DFT results

CsOsO4 (space group I41/a, #88) / r2SCAN meta-GGA / shortest Os–O bond length 1.74 angstrom / shortest Cs–O bond length 3.12 angstrom